Formula, System, Method, Remark, Arrhenius activation energy of the reaction from the adsorbed state at 250 °C [eV], Decadic logarithm of the rate coefficient in s⁻¹ for reaction out of the adsorbed state at 250 °C
bare W(110) slab, "reaction HfCpCl3 → C5H4Cl3Hf* + H* (by C-H scission; HfCpCl3 = trichloro(cyclopentadienyl)hafnium), 1.13 nm² supercell, gas pressure 10 Pa", transition-state theory on rev-vdW-DF2//r²SCAN+rVV10, this method missed its lab check on sticking probabilities; a lower path may exist; the adsorbed molecule has a nearly broken bond; with estimated vibrations, 0.41, 8.8